gaseous InH2(NH2), name: amidodihydridoindium
functional: ωB97X-D3(BJ)
ZPE: 1.003 eV
lowest harmonic vibrational wavenumber: 195 cm-1
highest harmonic vibrational frequency: 3723 cm-1

6-cation-layer brookite TiO<sub>2</sub>(100) slab in vacuum, top and bottom surfaces each with 1 H<sub>2</sub>O added per 28 Å², Miller indices of the 9.2 × 5.4 × 5.1 Å cell
functional: PBEsol on r2SCAN+rVV10 geometries
remark: not checked against measurements; sensitive to the arrangement of H
magnitude of the vacuum-level step across the film: 0.00 eV

amorphous oxide with a metal composition of In:Ga:Zn = 1:3:2, O atom (bonded to 1 Ga and 3 Zn; 3.66 Å from the defect) at interstitial H (charge +1; as a hydroxyl; nearest metals Zn at 2.2 Å, Zn at 2.4 Å, Ga at 2.4 Å, Zn at 2.5 Å and Zn at 2.5 Å)
functional: LAK on r2SCAN geometries
remark: such values missed their lab check; a learned potential made the glass
C_Q(¹⁷O): -2.99 MHz

adsorbate-free β-Ga<sub>2</sub>O<sub>3</sub>(010), ligand transfer O* + CCl4 → O-CCl3* + Cl*, which hands Cl to a top Ga atom (originally bonded to 3 O), cell area 1.37 nm²
functional: HSE06-D3(BJ)//r2SCAN+rVV10
remark: not checked against measurements; its electronic state is in doubt; the path was followed in a higher electronic state; the surface is metastable, as it has a lower form
E(TS) − E(adsorbed state): 0.62 eV
transition-state energy vs. reactants at infinite separation: -0.24 eV
activation energy of the reverse reaction: 2.88 eV
effective barrier, defined as the largest rise from any state to a later state: 0.62 eV

an isolated pair of neutral He and Rh atoms, lowest electronic state found, positive if the Rh end is positive
functional: scalar-relativistic r2SCAN
μ at 2.2 Å separation: -1.21 D
μ at 2.4 Å separation: -0.91 D
μ at 2.6 Å separation: -0.66 D
μ at 2.8 Å separation: -0.47 D

α-quartz silicon(IV) oxide, complex formed by substitutional Ge on the Si site and an O self-interstitial, charge +2, C1 symmetry, local vibrational mode: the only one, mainly a stretch of O-O
functional: HSE06 at r2SCAN's lattice
remark: its lab check passed, but had no case like this
harmonic wavenumber ν̃: 1646 cm-1

adlayer of Cp on Al/Co-terminated CoAl(110), A = 0.91 nm²
functional: RPBE//rev-vdW-DF2
remark: not checked against measurements
ΔE<sub>f</sub> per adsorbate at 1.1 nm^-2 vs. CH<sub>4</sub>(g) and H<sub>2</sub>(g), mean: 6.41 eV
ΔE<sub>f</sub> per adsorbate at 2.2 nm^-2 vs. CH<sub>4</sub>(g) and H<sub>2</sub>(g), mean: 6.47 eV
ΔE<sub>f</sub> per adsorbate at 3.3 nm^-2 vs. CH<sub>4</sub>(g) and H<sub>2</sub>(g), mean: 6.86 eV
ΔE<sub>f</sub> per adsorbate at 4.4 nm^-2 vs. CH<sub>4</sub>(g) and H<sub>2</sub>(g), mean: 7.05 eV

the aqueous equilibrium [Zn(H2O)6]²⁺ + H2NSO3⁻ ⇌ [Zn(H2NSO3)(H2O)5]⁺ + H2O, ligand, in any protonation state: sulfamate
functional: PBE0-D3(BJ)/SMD//B3LYP-D4 with no outer waters
remark: the same calculation in ωB97M-V/SMD missed its lab check; the method's mean absolute error on like measurements is 8.8 log units
log K for binding at 25 °C: 2.9